First-principles data

## PbFCl-type CaFCl, +2.4% biaxial strain in the (001) plane
PBEsol results
lowest optical phonon frequency at Γ (imaginary shown as negative): 121.4 1/cm

## MnNiPt<sub>6</sub> [No. 139]
MACE-MPA-0 (machine-learned potential) results
lowest optical phonon frequency at Γ (imaginary shown as negative): 71.34 1/cm

## LiBa<sub>2</sub>AgP<sub>2</sub> [No. 187]
PBEsol results
lowest optical phonon frequency at Γ (imaginary shown as negative): 67.82 1/cm

## ordered Zr<sub>0.5</sub>Ti<sub>0.5</sub>NiSi [No. 115]
N12 results
lowest optical phonon frequency at Γ (imaginary shown as negative): 132.7 1/cm

## Ni<sub>6</sub>CuAgGa<sub>4</sub> [No. 139]
PET-OMat-S (machine-learned potential) results
remark: doubtful: it relaxed to a cell whose proportions differ from the given one's by over 8%
lowest optical phonon frequency at Γ (imaginary shown as negative): 60.11 1/cm

## C5H8NO3PS [P21/c]
r2SCAN+D3(BJ) results
lowest optical phonon frequency at Γ (imaginary shown as negative): 51.29 1/cm

## In4AlP3As2 [Imm2]
PBEsol results
lowest optical phonon frequency at Γ (imaginary shown as negative): 50.56 1/cm

## InSbS [No. 12]
MACE-MPA-0+D3(BJ) (machine-learned potential) results
lowest optical phonon frequency at Γ (imaginary shown as negative): 56.75 1/cm